Computed values

We ran TASK on V_O–H complex near the a-SiO$_2$/a-InGaZnO$_4$ interface, model 2 (z = 3.2 Å into amorphous InGaZnO$_4$, with z = 0 at interface 1) (remark: one site in one model; the glass itself may hold the carrier; the passivant doesn't stay bonded at the defect; includes a wider rearrangement of the stack; an unsure charge correction; the same calculation in HSE06 missed its lab check) and found that its thermodynamic charge-state transition energy (+3/+1) measured from the valence band top of amorphous InGaZnO$_4$ is 1.88 eV.

When O-vacancy defect near the interface of an amorphous Al$_2$O$_3$ film on amorphous InGaZnO$_4$ (site with 2 In and 2 Zn neighbors in amorphous InGaZnO$_4$, 6.4 Å away from interface 1) is calculated with TASK (remark: one site in one model; a metastable level in HSE06; the glass itself may hold the carrier; the same calculation in HSE06 missed its lab check), the thermodynamic charge-state transition energy (+1/0) measured from the valence band top of amorphous InGaZnO$_4$ is 1.68 eV.